First-principles data

| formula | space group | system | functional | substitution energy [eV] |
|---|---|---|---|---|
| Ta2TiSiC4 | P3m1 | bismuth at the tantalum position (site 1 of 2), substitution level 1/8 | r2SCAN | 4.56 |
| CuAl2-type Ta2Ni | I4/mcm | lithium at the nickel position, substitution level 1/8 | SevenNet-l3i5 (machine-learned potential) | 2.35 |
| WMo2S3Se3 | P3m1 | tantalum at the molybdenum position (next to 3 S and 3 Se), substitution level 1/8 | PET-OMat-S+D3(BJ) (machine-learned potential) | -0.51 |
| MgTi3C | Pm-3m | silver at the magnesium position, substitution level 1/7 | PET-OMat-S (machine-learned potential) | -0.22 |